At the r2SCAN meta-GGA level, H_i^{0} in intermetallic ZnGaBi (F-43m, No. 216) (calculated in a cell of 24 atoms) shows a calculated energy gap between occupied and unoccupied states of 0.000 eV.
According to rVV10, Vac_Si^{0} (site 7 of 11) in Ge5Si11 (Cm, No. 8) (calculated in a cell of 32 atoms) has a calculated energy gap between occupied and unoccupied states of 0.000 eV.
According to DFT (PBEsol), Pb substituting for Ga (2-fold site) in FeGa3 (P42/mnm) (8.33% Pb) has a calculated energy gap between occupied and unoccupied states of 0.000 eV.
At the DFT (PBEsol) level, F_i^{0} in SrSbAsO6 (P312, No. 149) (calculated in a cell of 27 atoms) shows a calculated energy gap between occupied and unoccupied states of 0.917 eV.
At the DFT (PBEsol) level, In_As^{0} in In4GaNAs4 (I-4, No. 82) (calculated in a cell of 30 atoms) shows a calculated energy gap between occupied and unoccupied states of 0.000 eV.
At the HSE06 hybrid DFT level, As_S in CdHg3STe3 (Amm2, No. 38) (site fraction 1/4) shows a calculated energy gap between occupied and unoccupied states of 0.000 eV.
At the HSE06 hybrid DFT level, Cd substituting for Ge (6-fold site) in Al6Ge5 (R-3c) (1 in 20) shows a calculated energy gap between occupied and unoccupied states of 0.081 eV.
According to r²SCAN+D3(BJ)-ATM, a neutral Sc vacancy (site 2 of 2) in Sc2In3N5 (R3m) (30-atom cell) has a calculated energy gap between occupied and unoccupied states of 0.000 eV.
According to r²SCAN+rVV10+SOC, Vac_Se^{0} (site 3 of 3) in Pb4SSe3 (P21/m, No. 11) (calculated in a cell of 32 atoms) has a calculated energy gap between occupied and unoccupied states of 0.000 eV.
At the DD-RSH-CAM level, Va_V^{0} in Sr3VN3 (strontium vanadium nitride) (Cmcm, No. 63) (calculated in a cell of 28 atoms) (remark: doubtful: the moment doesn't fit the electron count, so bands are partly filled on this k-mesh) shows a calculated energy gap between occupied and unoccupied states of 0.000 eV, a total spin magnetic moment of the cell of 2 μB and a maximum spin magnetic moment on a single atom of 0.711 μB.
According to DD-PBE0, a neutral H vacancy in Rb2PdH6 (Fm-3m) (36-atom cell) has a calculated energy gap between occupied and unoccupied states of 3.534 eV, a total spin magnetic moment of the cell of 1 μB and a maximum spin magnetic moment on a single atom of 0.226 μB.
According to DD-r²SCANH, Vac_N^{0} (site 7 of 8) in Sc4InGa3N8 (scandium indium gallium nitride) (P3m1, No. 156) (calculated in a cell of 48 atoms) has a calculated energy gap between occupied and unoccupied states of 0.000 eV.
According to HSE06 hybrid DFT, Ge substituting for C (site 2 of 2) in C (R-3m) (1 in 52) has a calculated energy gap between occupied and unoccupied states of 0.077 eV.
According to DFT (PBEsol), Sb_Ge in Sn4GeSe5 (I4, No. 79) (site fraction 1/4) has a calculated energy gap between occupied and unoccupied states of 0.000 eV.
According to r2SCAN meta-GGA, Au_Zn (site 2 of 4) in HgZn2SeTe2 (P3m1, No. 156) (site fraction 1/12) (remark: doubtful: the moment doesn't fit the electron count, so bands are partly filled on this k-mesh) has a calculated energy gap between occupied and unoccupied states of 0.000 eV.
At the DFT (PBEsol) level, Ge substituting for Ga (site 3 of 3) in Ga3AlAs4 (P21) (1 in 12) shows a calculated energy gap between occupied and unoccupied states of 0.000 eV.
At the r²SCAN+D4 level, Au substituting for Hg in Cd2Hg2SeTe3 (Pmm2) (1 in 8) shows a calculated energy gap between occupied and unoccupied states of 0.000 eV.
According to LC-ωPBE, N_O (next to 2 Al, 1 Mg and 1 Zn) in MgZnAl4O8 (magnesium zinc aluminum oxide) (R3m, No. 160) (site fraction 1/16) has a calculated energy gap between occupied and unoccupied states of 8.027 eV, a total spin magnetic moment of the cell of 1 μB and a maximum spin magnetic moment on a single atom of 0.507 μB.
At the PBE0 level, Sn_In in InAl3P4 (indium aluminum phosphide) (P-4m2, No. 115) (site fraction 1/4) shows a calculated energy gap between occupied and unoccupied states of 0.000 eV.
At the DFT-LDA level, Mn2CoAl (F-43m) (remark: doubtful) shows a calculated energy gap between occupied and unoccupied states of 0.000 eV.
At the DFT-LDA level, S substituting for Sb (site 2 of 4) in CdGa4Sb4Se (Cm) (1 in 12) shows a calculated energy gap between occupied and unoccupied states of 0.000 eV.
According to r2SCAN meta-GGA, Vac_Pt^{0} in Li2PtF6 (lithium platinum fluoride) (P42/mnm, No. 136) (calculated in a cell of 36 atoms) has a calculated energy gap between occupied and unoccupied states of 0.000 eV.
According to MS-PBEl, Pb_In (site 1 of 4) in In4Ga4Se7Te (Pm, No. 6) (12.5% Pb doping) has a calculated energy gap between occupied and unoccupied states of 0.000 eV.
At the rMS-RPBEl level, a neutral Ti vacancy in TiMnO4 (P21/c) (36-atom cell) shows a calculated energy gap between occupied and unoccupied states of 0.000 eV.